Formula  Symmetry  System  Theory  Remark  Result
diamond (carbon)  -  Be_C-Mg_C pair, charge +1, spin 1/2, about Cs symmetry, nucleus: C with 4 C at 1.54 to 1.55 Å, 2.39 Å from the atom with the most spin, mean of 2 alike  r²SCAN on HSE06 geometries  -  net spin on the atom (in its Voronoi cell) 0.031 electrons
zircon-type hafnium orthosilicate  -  N_O-Y_Hf pair, charge 0, spin 1, about Cs symmetry, nucleus: Si with 3 O at 1.58 to 1.60 Å and 1 N at 1.77 Å, 1.77 Å from the atom with the most spin  DD-PBE0 on HSE06 geometries  -  net spin on the atom (in its Voronoi cell) 0.001 electrons
clean α-Al2O3(0001) surface  -  surface O atom (bonded to 3 Al, and to S of the adsorbate; level with the adsorbate-free surface's top heavy atom) beside intact adsorbed SF4, coverage 0.73 per nm²  r²SCAN+rVV10  partly dissociated, with a bond stretched by over 18%; at best metastable, as a reacted form is lower  shortest bond length O-Al 1.78 Å; longest bond length O-Al 2.08 Å; bond length O-S (to the adsorbate) 2.04 Å
Zr(NEtMe)4 adsorbed on bare Pd(111)  -  coverage 0.61 per nm², intact  vdW-DF2  -  shortest bond from adsorbate Zr to surface Pd 2.96 Å
gas-phase ion-pair formation e⁻ + SiF3(hmds) → SiF3⁻ + hmds⁺ (rearranged) + e⁻  -  hmds: bis(trimethylsilyl)amido  r²SCAN-D4//ωB97X-D3(BJ)  not checked against measurements  thermochemical threshold energy at 0 K 8.65 eV
unsupported 8-cation-layer Hf0.5Zr0.5O2 (112) slab cleaved from the tetragonal P42/nmc phase  -  indexed on a 3.6 × 3.6 × 5.2 Å cell, Hf and Zr in alternate planes, with 1 × (O replaced by 2 Cl) on each face per 37 Å² cell  one-shot HSE06 on r²SCAN+rVV10 orbitals and geometries  not checked against measurements; it may have no barrier to the lower form; only metastable; the k-mesh can miss a band edge  ionisation energy (face with the higher vacuum level) 9.01 eV; ionisation energy (face with the lower vacuum level) 8.91 eV; electron affinity (face with the higher vacuum level) 3.90 eV; electron affinity (face with the lower vacuum level) 3.79 eV
EtOH adsorbed on Si(100)-(2×1), with one Br on each dimer atom  -  coverage 0.85 per nm², intact  r²SCAN+rVV10  -  deformation energy of the surface 0.00 eV; deformation energy of the adsorbate 0.00 eV; interaction energy of the deformed adsorbate and surface -0.31 eV; nonlocal dispersion term of the adsorption energy -0.16 eV
Sn segregated to the (21-31) twin boundary of hcp Ru  -  substituting for Ru 2.4 Å from the boundary plane, one solute atom per 0.93 nm²  r2SCAN  this method missed its lab check  segregation energy from a substitutional site in bulk Ru (negative if bound) -0.60 eV
hydroxylated monoclinic HfO2(-111), with 2.3 terminal OH and 2.3 bridging OH per nm²  -  band of the skeletal bend at Hf bonded to six O (mixed with the In-O stretch of O bonded to two Hf and In; symmetric Hf-O stretch of O bonded to two Hf and In; one mode per cell) at the reacting site after the step O-H* + InMe3 → O-InMe2* + CH4, 1.3 nm² cell  PBEsol  not checked against measurements; another conformer than in r2SCAN+rVV10; noisy force constants; the product may have lower forms  infrared intensity (per cell, field normal to the surface) 98 km/mol
cubic Mo (molybdenum)  Im-3m, no. 229  interstitial C paired with Mn substituting for Mo, 108-site supercell, 3.52 Å apart, sharing 2 host neighbours, C beside 6 Mo  r2SCAN  not checked against measurements; the functionals find different magnetic states; this functional magnetizes the host in some of these cells, perhaps spuriously; the interaction reaches far, so further shells and periodic images may matter  binding energy (positive if they attract) 0.128 eV
a-Ga-Zn-O (cation ratio Ga:Zn = 5:1)  -  defect-free  HSE06 on r²SCAN geometries  such values missed their lab check; a learned potential made the glass  mean size of the quadrupole coupling C_Q of ⁶⁷Zn (highest of 8 quenched samples) 23.9 MHz; scatter (1σ) of the mean size of the quadrupole coupling C_Q of ⁶⁷Zn (over 8 quenched samples) 2.3 MHz; mean size of the quadrupole coupling C_Q of ⁷¹Ga (mean over 8 quenched samples) 17.0 MHz; mean size of the quadrupole coupling C_Q of ⁷¹Ga (lowest of 8 quenched samples) 15.8 MHz; mean size of the quadrupole coupling C_Q of ⁷¹Ga (highest of 8 quenched samples) 18.4 MHz; scatter (1σ) of the mean size of the quadrupole coupling C_Q of ⁷¹Ga (over 8 quenched samples) 0.8 MHz
zincblende aluminium arsenide  F-43m, no. 216  C_As-V_As pair, charge +2, Cs symmetry, local vibrational mode: the 3rd highest of 8, mainly a stretch of Al-C  PBEsol at r²SCAN's lattice  the structure may be metastable in r2SCAN  harmonic wavenumber (64-site cell, one k-point) 563 cm-1